| Crystal | Symmetry | Theory | Remark | Mixing energy relative to YN and YAs in the Fm-3m structure [meV/atom] |
|---|---|---|---|---|
| Y<sub>2</sub>AsN | P4/mmm | RPA@r2SCAN | doubtful: the cell and its end members may not have kept one structure | 472.5 |